DFT results

PbFCl-type SrFI, with the lattice vectors of BaFI by rev-vdW-DF2 => electron effective mass m* 0.29 m_e
ordered Cd0.5Zn0.5Se (P-4m2, No. 115), at 4 GPa by PET-OMat-S (machine-learned potential) => orientation-averaged phonon thermal conductivity at room temperature 6.207 W/(m·K), lattice contribution to the thermal conductivity normal to the c axis at room temperature 6.405 W/(m·K), lattice contribution to the c-axis thermal conductivity at room temperature 5.808 W/(m·K), mean phonon thermal conductivity κph at room temperature, excluding phonon-isotope scattering 6.354 W/(m·K)
AlB2N2P (I-4m2, No. 119), under biaxial strain of -1.2% in the (001) plane by GGA-PBEsol => ε⊥ (normal to the (001) plane) 0.818 %
InI (Cmcm), at 4 GPa by DFT-LDA (remark: doubtful: the gap is so narrow that the bands may be inverted) => electron effective mass m* 0.12 m_e
Ga3Ni2 (P-3m1, No. 164), +2% biaxial strain in (0001), no Poisson relaxation by GGA-PBEsol => DOS within ~0.2 eV of EF 0.297 states/eV per atom, direction-averaged Drude plasma frequency 5.304 eV, bare in-plane plasma frequency ωp,ab 5.684 eV, c-axis Drude plasma frequency 4.450 eV, (ρλ)_avg over directions 13.36 10⁻¹⁶ Ω m², (ρλ)_ab 11.78 10⁻¹⁶ Ω m²
BaCd3F8 (Pm-3m) by DFT-LDA => theoretical band gap 3.24 eV
antifluorite Rb2S (Fm-3m) by GGA-PBE => isotropic Poisson ratio (VRH) 0.293, polycrystalline longitudinal sound velocity 3.028 km/s, shear sound speed (polycrystalline) 1.639 km/s, elastic Debye temperature θD 159.2 K
MgSnN2 (R-3m) by PET-OMat-S (machine-learned potential) => G_Hill 109.1 GPa, Hill Young's modulus EH 263.1 GPa, C11 346.1 GPa, C12 83.12 GPa, C13 43.19 GPa, C33 315.2 GPa